Simulation summary

* Al8Zr3Lu in P3m1: GGA-PBEsol volume 18 Å³/atom
* FeAlSr6O2 in Fm-3m, -1.5% uniaxial strain along [111]: MACE-MPA-0 (machine-learned potential) volume 28 Å³/atom